Calculated properties

## Hf3ZrBi4 [Pmmn]
r2SCAN+rVV10 results
shortest Hf–Bi bond length: 2.99 Å
shortest Zr–Bi bond length: 2.99 Å

## Eu3Mn2AmO8 [Amm2]
r2SCAN+U results
electronic density of states at the Fermi level N(EF): 0.82 per eV per atom

## Au4AtCl3 [Cmm2]
r2SCAN+rVV10 results
hole effective mass along a: 0.35 m₀
m*h,b: 0.56 m₀
hole eff. mass (c direction): 18 m₀

## Fr3AgF4 [Immm]
r2SCAN shifted to the HSE06 gap results
zero-frequency electronic refractive index: 1.62
optical permittivity ε_opt: 2.64
refractive index at a wavelength of 589 nm: 1.64
birefringence in the long-wavelength limit: 0.018
birefringence at 589 nm: 0.019
Abbe no.: 54